Simulation summary

| compound | space group | system | method | remark | result |
|---|---|---|---|---|---|
| EuCd2As2 | P-3m1 | - | DFT-PBE | - | DOS within ~0.4 eV of E_F 0.566 states/eV per atom; spin polarization ratio near the Fermi energy 77.45 %; maximum site-projected spin moment 6.599 μ_B |
| hexagonal SnFe₃Mn₃Ge | P6̄m2 | superlattice with a 1 + 1 repeat | DFT-PBE | - | DOS within ~0.4 eV of E_F 0.900 states/eV per atom; spin polarization ratio near the Fermi energy 13.90 %; maximum site-projected spin moment 1.887 μ_B |
| Au | Fm-3m | - | PW91 | - | DOS within ~0.4 eV of E_F 0.293 states/eV per atom |
| monoclinic Nb₂TaN₃ | Cm | - | WC | - | DOS within ~0.4 eV of E_F 0.108 states/eV per atom |
| trigonal In₂NAs | P3m1 | - | DFT-PBEsol | - | DOS within ~0.4 eV of E_F 0.186 states/eV per atom |
| orthorhombic Fe₄RuPd | Cmmm | superlattice with a 1 + 1 repeat | DFT-PBE | - | DOS within ~0.4 eV of E_F 0.975 states/eV per atom; spin polarization ratio near the Fermi energy -14.72 %; maximum site-projected spin moment 2.728 μ_B |
| monoclinic MoTaS₄ | Cm | - | rVV10 | - | DOS within ~0.4 eV of E_F 0.507 states/eV per atom |
| orthorhombic Nb₂Ta₂C₂TeS | Pmn2₁ | superlattice with a 2 + 2 repeat | DFT-PBE | doubtful: the average over energy may be far from the value at the Fermi level itself, and can even change the other way | DOS within ~0.4 eV of E_F 0.267 states/eV per atom |
| Pd2PbGe | Pmn21 | - | DFT-r2SCAN | - | DOS within ~0.4 eV of E_F 0.317 states/eV per atom |
| monoclinic TaZrGe₂Si₂ | P2 | superlattice with a 2 + 2 repeat | DFT-PBE | - | DOS within ~0.4 eV of E_F 0.288 states/eV per atom |
| orthorhombic PbSnSi₂CGe₃ | Pmm2 | superlattice with a 1 + 1 repeat | DFT-r2SCAN | - | DOS within ~0.4 eV of E_F 0.283 states/eV per atom |
| face-centered cubic palladium | - | - | DFT (LDA) | doubtful | DOS within ~0.4 eV of E_F 1.600 states/eV per atom |
| hexagonal CoRu₂Mo | P6̄m2 | - | DFT-r2SCAN | - | DOS within ~0.4 eV of E_F 1.342 states/eV per atom; maximum site-projected spin moment 0.000 μ_B |
| orthorhombic Ni₂Pd₂Pt₂CoMn | Pmmm | superlattice with a 1 + 1 repeat | DFT-PBEsol | - | DOS within ~0.4 eV of E_F 1.159 states/eV per atom; spin polarization ratio near the Fermi energy -37.36 %; maximum site-projected spin moment 3.580 μ_B |
| tetragonal CrTiN₂ | P4/mmm | superlattice with a 3 + 3 repeat | DFT-PBEsol | not the ground state | DOS within ~0.4 eV of E_F 0.613 states/eV per atom; spin polarization ratio near the Fermi energy 34.40 %; maximum site-projected spin moment 1.935 μ_B |
| hcp cadmium metal | - | - | DFT-PBE | - | DOS within ~0.4 eV of E_F 0.289 states/eV per atom; direction-averaged Drude plasma frequency 7.896 eV; basal-plane Drude plasma energy ħω_p 7.743 eV; c-axis unscreened plasma energy 8.193 eV; orientation-averaged ρλ product 11.33 10⁻¹⁶ Ω m²; ρλ along the c-axis 11.38 10⁻¹⁶ Ω m² |